Calculated properties

Calculations on the (11-20) surface plane of Sc2MgN in P63/mmc (8.0 Å thick) with PET-OMat-S (machine-learned potential) yield a surface energy per unit area of 1.1 J/m2. With optB86b-vdW, we obtain for Ta at the Co position in C15 Co2Ti in Fd-3m (1 of 16 replaced) a N(E) within ~0.4 eV of EF of 1.403 states/eV per atom. With DFT (PBEsol), we obtain for Mn substituting for Ni in Ni2B in I4/mcm (1 in 16) a N(E) within ~0.4 eV of EF of 0.662 states/eV per atom, a spin polarization near the Fermi level of -3.59 %, a net spin magnetic moment per cell of 2.917 Bohr magnetons and a largest single-site spin moment (m_max) of 2.154 Bohr magnetons. With DFT (PBEsol), we obtain for ScK2SbTe4 in P2/m a theoretical E_gap of 1.2 eV. Calculations on a 2D sheet of ReZrS4 with r2SCAN+SOC yield a N(E) within ~0.4 eV of EF of 0.425 states/eV per atom. Calculations on VW2Ta2C5 in I4/mmm with HSE06 hybrid DFT yield a N(E) within ~0.2 eV of EF of 0.382 states/eV per atom. Calculations on GaPd2S3 in Cm with r2SCAN meta-GGA yield a N(E) within ~0.4 eV of EF of 0.300 states/eV per atom. Calculations on Ir at the Si position in zircon-type hafnium orthosilicate (1 of 8 replaced) with HSE06 hybrid DFT yield a lattice parameter along the a axis of 6.599 Å, a unit-cell edge length c of 6.065 Å, an average distance from the dopant site to its 4 nearest neighbors of 1.858 Å and a change in cell volume per atom of 2.021 %. With vdW-DF-cx, we obtain for a neutral Pd-on-Au antisite in AuPd4 in Immm (35-atom host supercell) a N(E) within ~0.4 eV of EF of 1.613 states/eV per atom. With v2-sregTM, we obtain for the (001) surface plane of AuAsTe in C2/m (11.8 Å thick) (remark: doubtful) a N(E) within ~0.2 eV of EF of 0.334 states/eV per atom. With HSE06 hybrid DFT, we obtain for the (110) surface plane of InCuCoSc in F-43m (6.6 Å thick) a magnetic moment of 0.3 μ_B/atom. Calculations on Ga4YLaCa2Ge4 in C2/m with DFT-LDA yield a N(E) within ~0.4 eV of EF of 0.349 states/eV per atom. Calculations on a neutral N interstitial in Sc6Ga2O in Fm-3m (36-atom cell, from the pure elements) with PET-MAD-S 1.6 (machine-learned potential) yield a formation energy of -5.4 eV. With DFT (PBEsol), we obtain for FrAsSe3 in P21 a hole effective mass (harmonic mean over directions) of 1.715 m0, a shear modulus (VRH average) of 6.39 GPa, a Hill-averaged Young's modulus of 16.64 GPa, an isotropic Poisson ratio (VRH) of 0.302 and a longitudinal acoustic velocity (polycrystalline average) of 2.064 km s⁻¹. Calculations on YLaGeSe in R3m with DFT (PBEsol) yield a c13 of 50.97 GPa, a c33 of 104.7 GPa, a c44 of 57.58 GPa, an isotropic Poisson ratio (VRH) of 0.274, a longitudinal acoustic velocity (polycrystalline average) of 4.402 km s⁻¹ and a shear sound speed (polycrystalline) of 2.454 km s⁻¹. Calculations on a (110)-oriented film of CuPd2V (thickness: approx. 8 Å) with DFT (PBEsol) yield a lattice parameter along the a axis of 3.839 Å, a b lattice parameter of 7.233 Å, a mean nearest-neighbor separation of 2.529 Å and a z_max − z_min of the atomic positions of 5.840 Å. Calculations on As at the Sb position (site 2 of 3) in SbS in P-3m1 (1 of 24 replaced) with HSE12 yield a theoretical energy separation between the highest filled and lowest empty states of 0.000 eV. With DFT-LDA, we obtain for LaNiGe3 in I4mm a N(E) within ~0.4 eV of EF of 0.281 states/eV per atom. With r2SCAN+SOC, we obtain for Zn3AuNiPtZr3 in P3 a N(E) within ~0.4 eV of EF of 0.552 states/eV per atom. With r2SCAN meta-GGA, we obtain for the (11-20) surface of LuScO2 in R-3m (8.6 Å film) a workfunction of 2.6 eV. Calculations on In2AgCuSb2S8 in Imm2 with r2SCAN+D3(BJ) yield a formation energy per atom of -0.5 eV per atom. With r2SCAN meta-GGA, we obtain for a neutral Mg vacancy in Cu2LaMgSi2 in C2/m (24-atom host supercell) an average nearest-neighbor outward relaxation at the defect site of -0.086 Å and a greatest distance moved by any host atom of 0.187 Å. Calculations on a neutral Sb vacancy (next to 1 Al and 3 Ga) in ordered Ga0.5Al0.5As0.25Sb0.75 in P3m1 (32-atom host supercell) with HSE06 hybrid DFT yield a N(E) within ~0.4 eV of EF of 0.076 states/eV per atom. With HSE06 hybrid DFT, we obtain for the (010) surface plane of silver aluminium telluride in Pmn21 (8.8 Å thick) an EA of 4.0 eV.